[DFT-LDA] tetragonal O6Sr2TiV (#123), +2.25% shear strain between [100] and [001]: calculated energy band gap = 0.00 eV
[DFT (PBEsol)] trigonal Al3As2P (#156): average volume per atom = 22.1 Å³ per atom
[HSE06@PBE] orthorhombic Cd6S3SeTe2 (#25): calculated minimum vertical band gap = 1.304 eV
[MACE-MPA-0 (machine-learned potential)] monoclinic CdH2O4Ti (#6): bulk modulus B0 = 94 GPa